Relaxed structures from a DFT study of an Al vacancy near the interface of SiO2 on the polar faces of Al0.25Ga0.75N

They can include metastable forms and reference structures, such as a clean host or a free molecule. Learned potentials proposed many of the starting structures, and made any amorphous part.

A periodic cell (Al19Ga59H6N75O73Si33, charge +1), relaxed in HSE06:
265
Lattice="11.4786 0 0 -0.4415 11.4701 0 0.8757 -0.6175 24.9292" pbc="T T T"
N 8.474 7.176 0.492
N 2.285 8.835 0.463
N 4.605 11.059 0.6
N 9.384 4.158 0.696
N 3.272 5.714 0.729
N 0.142 6.443 0.715
N 5.4 7.929 0.698
N 6.216 4.892 0.753
N 1.856 0.416 0.89
N 10.352 1.136 0.942
N 7.204 1.912 0.877
N 1.009 3.395 0.865
N 10.734 9.558 0.854
N 7.769 10.319 0.859
N 4.105 2.7 0.953
Ga 8.005 5.404 1.247
Ga 10.275 7.709 1.231
Ga 4.073 9.298 1.218
Ga 6.777 0.089 1.336
Ga 3.723 0.854 1.303
Ga 1.9 7.03 1.268
Ga 7.2 8.509 1.302
Al 1.031 10.063 1.278
Ga 8.993 2.395 1.412
Ga 2.761 3.973 1.434
Ga 11.133 4.699 1.35
Al 4.995 6.168 1.378
Al 9.473 10.856 1.437
Al 0.57 1.659 1.471
Ga 5.878 3.171 1.502
N 8.009 5.445 3.244
N 10.258 7.717 3.216
N 4.079 9.228 3.231
N 1.075 9.985 3.207
N 6.755 0.095 3.286
N 3.695 0.874 3.283
N 0.602 1.655 3.338
N 11.146 4.692 3.302
N 4.976 6.214 3.282
N 1.945 7.01 3.263
N 7.14 8.48 3.257
N 9.43 10.795 3.312
N 8.952 2.408 3.362
N 5.872 3.208 3.415
N 2.776 4 3.37
Al 5.4 7.981 3.846
Ga 1.925 0.334 3.865
Ga 10.304 1.123 3.927
Ga 7.177 1.881 3.949
Ga 9.369 4.214 3.929
Al 6.293 4.972 3.914
Al 3.231 5.746 3.908
Ga 0.142 6.479 3.881
Ga 8.5 7.213 3.876
Al 2.349 8.754 3.867
Ga 10.757 9.496 3.858
Ga 7.639 10.281 3.881
Ga 4.548 11.044 3.876
Ga 4.087 2.667 3.962
Ga 1.007 3.444 3.967
N 1.904 0.345 5.82
N 6.291 4.967 5.816
N 3.191 5.75 5.817
N 8.522 7.231 5.833
N 5.389 8.014 5.767
N 2.356 8.73 5.812
N 10.744 9.5 5.822
N 7.601 10.316 5.84
N 4.564 11.044 5.83
N 10.299 1.106 5.872
N 7.149 1.849 5.883
N 4.067 2.671 5.914
N 0.969 3.454 5.911
N 9.413 4.219 5.888
N 0.165 6.444 5.872
Al 4.114 9.295 6.322
Al 6.732 0.092 6.434
Ga 8.939 2.389 6.411
Al 1.899 6.96 6.422
Ga 7.181 8.504 6.405
Ga 1.015 10.049 6.419
Ga 9.4 10.773 6.436
Ga 3.661 0.853 6.481
Ga 0.596 1.631 6.476
Ga 5.859 3.184 6.499
Ga 2.743 3.978 6.523
Al 11.152 4.699 6.482
Ga 8.037 5.465 6.505
Ga 4.96 6.215 6.481
Ga 10.291 7.727 6.476
N 4.128 9.307 8.207
N 6.735 0.095 8.314
N 8.923 2.363 8.322
N 3.605 0.901 8.427
N 0.625 1.582 8.433
N 11.139 4.679 8.385
N 1.918 6.972 8.38
N 10.278 7.743 8.441
N 7.144 8.46 8.36
N 1.06 10.081 8.44
N 9.416 10.739 8.395
N 5.821 3.221 8.469
N 2.756 3.979 8.488
N 7.973 5.447 8.475
N 4.997 6.228 8.486
Ga 2.398 8.77 8.642
Al 5.378 8.064 8.799
Ga 10.271 1.112 8.887
Ga 9.336 4.132 8.94
Ga 7.583 10.255 8.929
Ga 7.166 1.871 9.011
Al 4.056 2.684 8.961
Ga 0.136 6.463 9.035
Ga 4.536 11.073 9.027
Al 1.917 0.358 9.092
Ga 0.979 3.398 9.081
Ga 8.491 7.233 9.083
Ga 10.789 9.508 9.071
Al 6.255 4.95 9.152
Ga 3.231 5.751 9.245
N 4.898 7.997 10.571
N 10.236 1.086 10.792
N 4.02 2.689 10.8
N 9.261 3.984 10.844
N 7.23 1.828 10.949
N 7.603 10.189 10.861
N 4.534 11.076 10.905
N 1.894 0.404 11.04
N 0.139 6.43 10.952
N 0.834 3.317 11.085
N 8.562 7.187 11.054
N 10.807 9.565 11.065
N 6.276 4.877 11.196
Ga 9.349 10.776 11.197
N 3.112 5.641 11.289
Ga 3.764 0.886 11.405
Ga 6.686 0.022 11.53
Al 0.424 1.519 11.542
Al 8.949 2.253 11.537
Ga 10.929 4.63 11.478
Ga 5.804 2.976 11.555
Ga 8.163 5.368 11.564
N 5.528 7.706 11.582
Ga 2.686 3.7 11.744
Ga 10.34 7.73 11.761
Ga 7.347 8.505 11.804
Al 1.577 6.291 12.077
Ga 4.87 5.931 12.159
Ga 0.735 10.431 12.162
O 9.86 5.304 12.944
O 5.137 2 13.028
O 11.597 0.481 13.055
O 9.481 2.019 13.185
O 1.82 9.458 13.249
O 7.084 -0.057 13.267
H 2.625 3.459 13.261
H 10.534 7.981 13.263
O 0.849 5.799 13.548
O 7.673 8.922 13.525
Si 10.273 0.908 14.041
O 4.984 5.805 13.951
Si 10.869 5.518 14.22
Si 7.441 10.379 14.181
O 8.966 11.04 14.341
O 3.355 7.739 14.544
Si 5.353 2.323 14.6
O 6.61 3.385 14.638
Si 2.72 9.239 14.608
O 3.935 10.314 14.695
O 10.809 4.15 15.045
O 3.989 2.97 15.146
Si 4.099 6.417 15.153
O 10.358 6.688 15.194
O 10.879 1.53 15.388
O 5.625 1.035 15.515
O 2.929 5.347 15.532
O 7.95 5.639 15.544
O 6.514 10.245 15.515
Si 5.046 10.91 15.739
O 1.467 3.055 15.845
Si 7.272 4.174 15.891
Si 11.35 2.961 15.984
Si 2.896 3.786 15.972
O 1.86 9.352 15.957
Si 9.067 6.684 16.165
O 8.66 8.241 16.407
O 8.349 3.173 16.548
O 5.001 6.719 16.499
O 10.911 9.646 16.646
O 6.078 4.411 16.954
Si 0.914 9.34 17.25
O 4.527 10.616 17.242
Si 9.438 9.387 17.265
O 8.537 10.717 17.45
O 10.737 3.081 17.485
O 3.231 3.728 17.524
O 9.507 6.121 17.613
Si 5.658 5.794 17.693
Si 9.166 2.983 17.94
O 0.986 7.903 18.02
O 1.365 10.516 18.286
O 7.026 6.291 18.437
O 8.851 1.571 18.63
Si 5.233 -0.408 18.782
Si 8.383 0.035 18.756
O 4.565 5.529 18.845
Si 8.52 5.749 18.844
O 9.775 8.915 18.78
O 6.799 -0.067 18.875
Si 3.232 4.599 18.863
O 8.666 4.135 18.975
O 1.933 5.557 18.983
O 4.428 0.969 19.099
Si 1.417 7.05 19.341
Si 1.596 -0.391 19.801
O 4.37 9.826 19.766
O 2.044 1.149 20.013
O 3.307 3.44 19.965
O 2.661 7.811 20.025
Si 3.517 1.847 20.127
Si 9.836 9.849 20.111
O 8.539 10.803 20.096
O 9.001 6.438 20.206
O 11.084 10.868 20.176
O 11.636 6.88 20.366
Si 3.243 9.146 20.723
O 2.041 10.222 20.843
Si 10.194 7.129 21.049
O 9.939 8.719 21.248
O 4.29 1.837 21.537
O 5.813 -0.252 22.095
O 3.631 8.712 22.251
Si 5.234 1.139 22.612
O 10.068 6.482 22.557
O 5.347 4.22 23.227
O 6.135 8.633 23.176
O 11.453 4.299 23.295
O 1.573 7.302 23.251
O 6.403 1.948 23.391
O 10.201 1.924 23.393
O 8.763 4.103 23.399
O 2.744 4.69 23.36
O 7.38 6.26 23.407
O 1.546 0.874 23.524
Ga 6.013 10.368 23.535
O 8.196 -0.56 23.602
O 4.649 6.623 23.558
O 8.716 8.337 23.582
Si 2.7 8.381 23.558
O 10.329 10.348 23.645
Ga 7 3.72 23.728
Ga 1.188 5.568 23.685
Si 8.934 6.752 23.68
O 1.979 9.849 23.721
O 4.134 0.601 23.761
Si 10.195 3.467 23.805
Si 6.129 7.233 23.85
Ga 11.275 0.594 23.886
Si 4.191 5.081 23.853
Si 8.857 9.857 24.02
Si 2.703 -0.068 24.059
H 8.046 1.272 24.782
H 1.912 2.757 24.77
H 11.558 9.042 24.764
H 5.08 2.127 24.87

A periodic cell (Al19Ga59H6N75O73Si33, net moment 1 μB), relaxed in HSE06:
265
Lattice="11.4786 0 0 -0.4415 11.4701 0 0.8757 -0.6175 24.9292" pbc="T T T"
N 8.52 7.164 0.508
N 2.339 8.825 0.467
N 4.657 11.058 0.601
N 9.44 4.148 0.693
N 3.328 5.706 0.734
N 0.196 6.435 0.72
N 5.448 7.929 0.707
N 6.27 4.884 0.755
N 1.923 0.413 0.882
N 10.41 1.125 0.936
N 7.262 1.899 0.877
N 1.07 3.386 0.857
N 10.79 9.554 0.855
N 7.819 10.322 0.875
N 4.169 2.683 0.954
Ga 10.33 7.704 1.24
Ga 4.127 9.297 1.231
Ga 3.784 0.84 1.326
Ga 11.191 4.69 1.348
Ga 8.062 5.392 1.257
Ga 1.956 7.025 1.278
Ga 7.251 8.508 1.317
Al 1.09 10.059 1.28
Ga 6.825 0.082 1.36
Ga 9.052 2.385 1.411
Ga 2.825 3.962 1.43
Al 5.053 6.166 1.384
Al 9.529 10.849 1.446
Al 0.63 1.649 1.463
Ga 5.942 3.162 1.503
N 8.082 5.443 3.243
N 10.323 7.717 3.218
N 4.152 9.227 3.231
N 1.149 9.98 3.201
N 6.817 0.087 3.31
N 3.773 0.853 3.297
N 0.672 1.643 3.325
N 11.217 4.688 3.292
N 5.051 6.216 3.284
N 2.017 7.013 3.262
N 7.205 8.479 3.265
N 9.498 10.792 3.317
N 9.023 2.403 3.354
N 5.952 3.202 3.413
N 2.852 3.994 3.363
Ga 1.993 0.324 3.874
Ga 10.374 1.122 3.932
Ga 4.166 2.655 3.948
Ga 9.441 4.208 3.927
Al 6.368 4.971 3.914
Al 3.304 5.746 3.906
Ga 0.213 6.479 3.879
Ga 8.565 7.215 3.889
Al 5.469 7.987 3.867
Al 2.43 8.759 3.885
Ga 10.835 9.497 3.865
Ga 7.712 10.274 3.904
Ga 4.619 11.018 3.925
Ga 7.257 1.874 3.962
Ga 1.076 3.434 3.95
N 1.988 0.338 5.817
N 6.385 4.968 5.806
N 3.28 5.756 5.806
N 8.591 7.241 5.839
N 5.47 8.026 5.781
N 2.461 8.743 5.813
N 10.839 9.511 5.814
N 10.378 1.114 5.867
N 7.248 1.843 5.895
N 4.164 2.656 5.886
N 1.048 3.443 5.882
N 9.5 4.217 5.873
N 0.247 6.451 5.852
N 7.688 10.313 5.857
N 4.651 11.008 5.894
Ga 9.039 2.4 6.446
Al 1.986 6.989 6.422
Al 4.194 9.251 6.447
Ga 9.495 10.78 6.442
Al 6.832 0.089 6.459
Ga 3.741 0.848 6.467
Ga 0.677 1.621 6.476
Ga 5.951 3.185 6.478
Ga 2.829 3.964 6.458
Al 11.242 4.7 6.457
Ga 8.136 5.464 6.509
Ga 5.062 6.232 6.471
Ga 10.37 7.742 6.46
Ga 7.249 8.51 6.459
Ga 1.118 10.035 6.464
N 6.843 0.11 8.349
N 11.25 4.675 8.344
N 2.002 6.981 8.325
N 3.719 0.893 8.415
N 0.72 1.576 8.422
N 9.039 2.392 8.363
N 5.924 3.222 8.431
N 2.861 3.933 8.395
N 10.362 7.771 8.406
N 7.231 8.486 8.412
N 4.244 9.225 8.388
N 1.146 10.101 8.429
N 9.514 10.768 8.38
N 8.094 5.446 8.464
N 5.117 6.223 8.45
Ga 10.375 1.112 8.948
Al 4.169 2.681 8.925
Ga 4.628 11.057 8.947
Ga 7.272 1.912 9.003
Ga 1.088 3.39 9.044
Ga 9.48 4.17 9.007
Ga 3.33 5.704 9.03
Ga 0.206 6.469 8.953
Al 5.53 7.974 9.04
Ga 2.45 8.771 8.958
Ga 7.729 10.282 8.975
Al 2.023 0.369 9.087
Al 6.376 4.945 9.119
Ga 8.598 7.241 9.083
Ga 10.862 9.54 9.08
N 10.354 1.138 10.848
N 4.134 2.76 10.756
N 5.145 -0.128 10.861
N 9.493 4.107 10.918
N 0.23 6.476 10.88
N 2.189 8.671 10.887
N 7.776 10.293 10.905
N 2.053 0.408 11.049
N 7.325 1.939 10.957
N 1.037 3.31 10.998
N 3.274 5.74 11.021
N 8.645 7.232 11.022
N 5.713 7.796 10.958
N 6.375 4.909 11.088
N 10.9 9.585 11.063
Al 1.927 6.906 11.323
Ga 6.933 0.138 11.529
Al 9.083 2.38 11.545
Ga 11.24 4.668 11.534
Ga 9.525 10.844 11.46
Ga 3.818 1.069 11.574
Al 0.584 1.536 11.585
Ga 5.869 3.068 11.554
Ga 2.797 3.9 11.636
Ga 8.219 5.407 11.631
Ga 10.421 7.751 11.738
Ga 7.376 8.542 11.689
Ga 5.033 6.159 11.83
Ga 1.197 10.113 11.802
O 5.004 1.976 13.015
O 11.649 0.854 13.153
O 9.316 2.093 13.23
H 2.849 3.819 13.16
O 6.936 -0.047 13.287
O 11.376 5.155 13.271
H 10.572 7.851 13.261
O 8.686 5.248 13.357
O 7.507 8.918 13.454
O 1.798 9.783 13.474
O 4.944 6.085 13.645
O 9.009 11.023 13.903
Si 10.256 1.027 13.983
Si 7.427 10.396 14.081
Si 10.061 5.244 14.187
O 3.171 7.748 14.512
Si 5.12 2.282 14.632
O 6.304 3.417 14.727
Si 2.709 9.298 14.697
O 4.067 10.191 14.751
Si 4.039 6.437 14.938
O 3.658 2.763 15.126
O 10.108 4.003 15.209
O 2.92 5.277 15.211
O 10.043 6.552 15.172
O 5.513 1.02 15.536
O 10.627 1.468 15.489
O 6.663 10.369 15.523
O 1.094 3.278 15.691
Si 2.624 3.801 15.811
O 7.669 5.62 15.838
Si 5.129 10.888 15.757
Si 11.014 2.964 16.011
Si 7.029 4.112 16.013
O 1.927 9.408 16.1
O 4.914 6.652 16.332
Si 8.875 6.668 16.266
O 8.578 8.262 16.509
O 8.042 3.055 16.69
O 10.881 9.611 16.669
O 5.817 4.323 17.069
Si 0.881 9.331 17.302
Si 9.418 9.387 17.334
O 4.639 10.533 17.256
O 2.902 3.838 17.377
O 10.521 3.056 17.566
Si 5.48 5.802 17.633
O 8.55 10.741 17.55
O 9.364 6.159 17.723
Si 8.954 2.97 18.034
O 0.938 7.871 18.035
O 1.279 10.491 18.379
O 6.823 6.288 18.458
O 4.309 5.636 18.727
O 8.714 1.578 18.793
Si 3.064 4.596 18.769
Si 4.788 10.966 18.805
Si 8.352 0.016 18.862
Si 8.323 5.768 18.9
O 9.801 8.946 18.851
O 6.78 -0.167 19.004
O 8.462 4.154 19.04
O 4.39 0.862 19.074
O 1.754 5.491 19.077
Si 1.299 7.014 19.37
O 3.338 3.384 19.787
O 4.323 9.717 19.75
Si 1.578 -0.403 19.891
O 2.049 1.133 20.075
Si 3.536 1.813 20.083
O 2.532 7.766 20.088
Si 9.829 9.856 20.198
O 8.537 10.807 20.196
O 8.809 6.468 20.268
O 11.487 6.867 20.348
O 11.081 10.864 20.333
Si 3.201 9.082 20.738
O 2.057 10.212 20.904
Si 10.067 7.115 21.057
O 9.861 8.703 21.312
O 4.364 1.865 21.469
O 5.834 -0.259 22.086
O 3.655 8.655 22.247
Si 5.27 1.151 22.575
O 10.037 6.449 22.558
O 5.384 4.207 23.232
O 6.155 8.633 23.183
O 11.491 4.302 23.29
O 1.593 7.303 23.276
O 6.45 1.943 23.36
O 10.255 1.915 23.39
O 8.804 4.085 23.406
O 2.787 4.686 23.366
O 7.398 6.242 23.428
O 1.584 0.855 23.52
Ga 6.05 10.374 23.531
O 8.237 -0.572 23.6
O 4.686 6.616 23.569
O 8.723 8.318 23.633
Si 2.743 8.363 23.573
O 10.364 10.328 23.647
O 4.162 0.641 23.724
Ga 7.041 3.711 23.727
Ga 1.229 5.563 23.693
Si 8.949 6.732 23.711
O 2.049 9.844 23.726
Si 10.242 3.458 23.805
Ga 11.316 0.574 23.883
Si 4.234 5.073 23.863
Si 6.161 7.235 23.863
Si 8.893 9.846 24.036
Si 2.759 -0.068 24.052
H 8.104 1.248 24.783
H 1.974 2.751 24.763
H 11.611 9.035 24.766
H 5.139 2.094 24.87

A periodic cell (Al19Ga59H6N75O73Si33, net moment 3 μB), relaxed in HSE06:
265
Lattice="11.4786 0 0 -0.4415 11.4701 0 0.8757 -0.6175 24.9292" pbc="T T T"
N 8.519 7.164 0.508
N 2.338 8.825 0.467
N 4.657 11.058 0.601
N 9.44 4.148 0.693
N 3.328 5.706 0.733
N 0.195 6.435 0.72
N 5.448 7.929 0.707
N 6.27 4.884 0.754
N 1.923 0.413 0.882
N 10.41 1.125 0.936
N 7.261 1.899 0.877
N 1.07 3.386 0.857
N 10.79 9.554 0.855
N 7.819 10.322 0.875
N 4.169 2.683 0.954
Ga 10.329 7.704 1.24
Ga 4.127 9.297 1.231
Ga 3.783 0.84 1.326
Ga 11.191 4.69 1.348
Ga 8.062 5.393 1.257
Ga 1.956 7.025 1.278
Ga 7.25 8.508 1.317
Al 1.09 10.059 1.28
Ga 6.825 0.082 1.36
Ga 9.052 2.385 1.411
Ga 2.825 3.962 1.43
Al 5.053 6.166 1.384
Al 9.528 10.849 1.446
Al 0.63 1.649 1.463
Ga 5.942 3.162 1.502
N 8.082 5.443 3.243
N 10.323 7.717 3.218
N 4.152 9.227 3.231
N 1.149 9.98 3.201
N 6.817 0.087 3.31
N 3.772 0.852 3.297
N 0.672 1.643 3.325
N 11.217 4.688 3.292
N 5.051 6.216 3.284
N 2.017 7.013 3.262
N 7.205 8.479 3.265
N 9.498 10.792 3.317
N 9.023 2.403 3.354
N 5.952 3.202 3.412
N 2.852 3.994 3.362
Ga 1.993 0.324 3.874
Ga 10.374 1.122 3.931
Ga 4.166 2.655 3.947
Ga 9.44 4.208 3.927
Al 6.368 4.971 3.914
Al 3.304 5.746 3.906
Ga 0.213 6.479 3.878
Ga 8.565 7.215 3.889
Al 5.468 7.987 3.867
Al 2.43 8.759 3.885
Ga 10.834 9.497 3.865
Ga 7.712 10.274 3.904
Ga 4.619 11.018 3.925
Ga 7.257 1.874 3.962
Ga 1.076 3.434 3.95
N 1.987 0.338 5.817
N 6.385 4.968 5.806
N 3.28 5.756 5.805
N 8.591 7.241 5.839
N 5.47 8.026 5.782
N 2.461 8.743 5.813
N 10.838 9.511 5.814
N 10.378 1.114 5.867
N 7.247 1.843 5.895
N 4.164 2.656 5.886
N 1.048 3.443 5.881
N 9.5 4.217 5.873
N 0.247 6.451 5.852
N 7.688 10.313 5.857
N 4.651 11.007 5.895
Ga 9.038 2.4 6.446
Al 1.986 6.989 6.422
Al 4.194 9.251 6.448
Ga 9.495 10.78 6.442
Al 6.832 0.089 6.459
Ga 3.741 0.848 6.467
Ga 0.677 1.621 6.476
Ga 5.951 3.185 6.477
Ga 2.829 3.965 6.458
Al 11.242 4.699 6.457
Ga 8.136 5.464 6.509
Ga 5.062 6.232 6.471
Ga 10.37 7.742 6.46
Ga 7.249 8.509 6.459
Ga 1.117 10.035 6.464
N 6.843 0.11 8.349
N 11.25 4.675 8.343
N 2.002 6.981 8.324
N 3.718 0.894 8.414
N 0.72 1.577 8.422
N 9.038 2.392 8.363
N 5.924 3.221 8.431
N 2.861 3.934 8.395
N 5.117 6.222 8.45
N 10.363 7.771 8.406
N 7.232 8.485 8.411
N 4.244 9.224 8.391
N 1.146 10.101 8.429
N 9.513 10.768 8.38
N 8.094 5.446 8.464
Ga 10.374 1.112 8.948
Al 4.168 2.682 8.925
Ga 4.628 11.058 8.947
Ga 7.271 1.911 9.003
Ga 1.088 3.39 9.044
Ga 9.48 4.17 9.007
Ga 3.33 5.704 9.03
Ga 0.206 6.468 8.952
Al 5.532 7.973 9.04
Ga 2.448 8.771 8.958
Ga 7.728 10.282 8.975
Al 2.022 0.369 9.087
Al 6.376 4.945 9.119
Ga 8.599 7.241 9.083
Ga 10.862 9.54 9.08
N 10.353 1.138 10.848
N 4.133 2.762 10.756
N 5.143 -0.123 10.861
N 9.493 4.107 10.917
N 0.23 6.476 10.88
N 2.182 8.671 10.887
N 7.774 10.292 10.905
N 2.052 0.409 11.049
N 7.325 1.938 10.957
N 1.036 3.31 10.998
N 3.275 5.742 11.021
N 8.647 7.231 11.021
N 5.72 7.79 10.957
N 6.376 4.907 11.088
N 10.898 9.586 11.063
Al 1.926 6.906 11.325
Ga 6.932 0.137 11.529
Al 9.083 2.379 11.544
Ga 11.239 4.668 11.534
Ga 9.523 10.844 11.461
Ga 3.817 1.072 11.574
Al 0.583 1.536 11.585
Ga 5.869 3.068 11.554
Ga 2.796 3.901 11.636
Ga 8.219 5.406 11.631
Ga 10.422 7.751 11.738
Ga 7.378 8.54 11.689
Ga 5.035 6.157 11.831
Ga 1.194 10.114 11.802
O 5.003 1.977 13.014
O 11.649 0.855 13.152
O 9.316 2.093 13.23
H 2.847 3.82 13.161
O 6.934 -0.049 13.287
O 11.376 5.155 13.271
H 10.575 7.852 13.26
O 8.686 5.248 13.357
O 7.507 8.917 13.454
O 1.799 9.783 13.473
O 4.944 6.084 13.645
O 9.008 11.023 13.901
Si 10.256 1.027 13.983
Si 7.427 10.396 14.081
Si 10.061 5.244 14.187
O 3.171 7.747 14.511
Si 5.12 2.282 14.632
O 6.303 3.417 14.726
Si 2.709 9.298 14.696
O 4.067 10.19 14.751
Si 4.038 6.437 14.938
O 3.658 2.763 15.125
O 10.108 4.003 15.208
O 2.919 5.277 15.212
O 10.043 6.552 15.172
O 5.512 1.019 15.536
O 10.626 1.467 15.489
O 6.663 10.368 15.523
O 1.094 3.278 15.692
Si 2.623 3.801 15.811
O 7.668 5.619 15.837
Si 5.128 10.887 15.757
Si 11.014 2.964 16.011
Si 7.029 4.112 16.013
O 1.926 9.408 16.099
O 4.913 6.652 16.332
Si 8.875 6.668 16.265
O 8.578 8.262 16.508
O 8.041 3.055 16.69
O 10.88 9.611 16.669
O 5.817 4.323 17.068
Si 0.88 9.331 17.302
Si 9.417 9.386 17.334
O 4.639 10.533 17.255
O 2.902 3.837 17.377
O 10.52 3.056 17.565
Si 5.479 5.802 17.632
O 8.549 10.741 17.55
O 9.363 6.159 17.723
Si 8.954 2.969 18.033
O 0.937 7.871 18.035
O 1.278 10.491 18.378
O 6.822 6.288 18.458
O 4.309 5.635 18.727
O 8.714 1.578 18.793
Si 3.063 4.596 18.769
Si 4.787 10.966 18.805
Si 8.351 0.016 18.862
Si 8.322 5.768 18.9
O 9.8 8.945 18.85
O 6.779 -0.167 19.004
O 8.461 4.154 19.04
O 4.389 0.862 19.073
O 1.753 5.491 19.076
Si 1.298 7.014 19.369
O 4.322 9.717 19.75
O 3.337 3.384 19.788
Si 1.577 -0.404 19.89
O 2.048 1.133 20.074
Si 3.535 1.813 20.082
O 2.531 7.765 20.087
Si 9.828 9.856 20.197
O 8.536 10.806 20.196
O 8.808 6.468 20.268
O 11.486 6.867 20.348
O 11.08 10.864 20.332
Si 3.2 9.081 20.737
O 2.056 10.211 20.903
Si 10.067 7.114 21.056
O 9.861 8.703 21.312
O 4.362 1.865 21.468
O 5.833 -0.259 22.086
O 3.654 8.655 22.246
Si 5.27 1.151 22.574
O 10.036 6.449 22.558
O 5.384 4.208 23.232
O 6.154 8.633 23.183
O 11.49 4.302 23.29
O 1.591 7.304 23.277
O 6.449 1.944 23.359
O 10.254 1.915 23.39
O 8.804 4.085 23.406
O 2.786 4.687 23.365
O 7.397 6.242 23.428
O 1.584 0.855 23.52
Ga 6.05 10.375 23.531
O 8.236 -0.572 23.601
O 4.685 6.616 23.569
O 8.723 8.318 23.633
Si 2.742 8.362 23.573
O 10.364 10.328 23.647
O 4.161 0.641 23.724
Ga 7.04 3.711 23.727
Ga 1.229 5.563 23.693
Si 8.948 6.732 23.71
O 2.05 9.844 23.726
Si 10.241 3.458 23.805
Ga 11.316 0.574 23.883
Si 4.234 5.073 23.862
Si 6.161 7.235 23.863
Si 8.892 9.846 24.036
Si 2.759 -0.068 24.052
H 8.104 1.248 24.783
H 1.974 2.751 24.763
H 11.611 9.035 24.766
H 5.14 2.094 24.869
